Crystal	Space group	Method	Formation enthalpy [eV/atom]	experiment
YBi	Pm-3m	rMS-RPBEl	-0.71	YBi (NaCl type, Fm-3m): formation enthalpy -44 kcal/mol